Calculated properties

crystal  system  method  electronic DOS in a window of about ±0.4 eV centered on the Fermi energy [states/eV per atom]
tetragonal SnO  Sb_Sn, 6.25% Sb  vdW-DF-cx  0.079